DFT results

crystal; symmetry; system; theory; remark; result
La2IrZn3; Cm; (20-1) surface; RPBE; -; C adsorption energy (RPBE) 2.18 eV
Ti3Ga3Al2; Pmmm; (112) surface; RPBE; -; C adsorption energy (RPBE) 1.39 eV
Pd4Zn3Al; I4/mmm, tetragonal; (114) surface; RPBE; -; "C adsorption energy (RPBE) 3.681 eV; E_ads of CH3 (RPBE) 1.03 eV; RPBE adsorption energy difference ΔE_C − ΔE_CH3 2.65 eV"
LaPd2Ga3; P6/mmm, hexagonal; (10-10) surface; RPBE; -; "C adsorption energy (RPBE) 2.675 eV; E_ads of CH3 (RPBE) 0.70 eV; RPBE adsorption energy difference ΔE_C − ΔE_CH3 1.98 eV"
AgInTeSe; I2_12_12_1, orthorhombic; (012) surface; RPBE; relaxed again to a volume 10% larger than its try's; C adsorption energy (RPBE) 4.59 eV
LiYbSb; Pnma, orthorhombic; (210) surface; RPBE; relaxed again to a volume 8% larger than its try's; C adsorption energy (RPBE) 3.40 eV
Th3Ni3Sb4; I-43d, cubic; (110) surface; RPBE; relaxed again to a volume 9% larger than its try's; C adsorption energy (RPBE) 2.35 eV
Fe2Co3Al; Cmmm, orthorhombic; (010) surface, slab: large; RPBE; -; "C adsorption energy (RPBE) 1.585 eV; E_ads of CH3 (RPBE) 0.68 eV; RPBE adsorption energy difference ΔE_C − ΔE_CH3 0.91 eV"
Mg2RhZn3; R-3m, rhombohedral; -; RPBE; +3.11 eV on another face; C adsorption energy (RPBE) 3.69 eV
α-PdBi2; C2/m; (100) surface; RPBE; -; "C adsorption energy (RPBE) 4.727 eV; E_ads of CH3 (RPBE) 1.33 eV; RPBE adsorption energy difference ΔE_C − ΔE_CH3 3.39 eV"
Sr3Zn3Ga; C2/m, monoclinic; (20-1) surface; RPBE; relaxed again to a volume 9% larger than its try's; C adsorption energy (RPBE) 2.95 eV
Nb4CoSi; P4/mcc, tetragonal; (211) surface; RPBE; -; C adsorption energy (RPBE) 0.71 eV